Calculated properties

## *HCHO → *CH₂ + *O on CH₂CHCH₂*-precovered Ru(0001), 2.9 CH₂CHCH₂* nm⁻², slab area 1.02 × 10⁻¹⁴ cm² per cell
harmonic transition-state theory on RPBE//rev-vdW-DF2 results
log10 of the forward rate constant in s⁻¹ (200 °C): 5.4
log10 of the forward rate constant in s⁻¹ (300 °C): 6.8
log10 of the forward rate constant in s⁻¹ (400 °C): 7.8
log10 of the backward rate constant in s⁻¹ (300 °C, per site at unit coverages): -2.3

## H₂* dissociation to 2 H* on Rh(100)
harmonic transition-state theory on r2SCAN+rVV10//rev-vdW-DF2 results
remark: the same calculation in rev-vdW-DF2 missed its lab check on barriers; it probably has a faster way to split; no saddle was found on the path
log10 of the forward rate constant in s⁻¹ (200 °C): 12.3
log10 of the forward rate constant in s⁻¹ (300 °C): 12.5
log10 of the forward rate constant in s⁻¹ (400 °C): 12.6
log10 of the backward rate constant in s⁻¹ (300 °C, per site at unit coverages): 4.9
log10 of the reaction probability per collision from the gas (300 °C): 0.0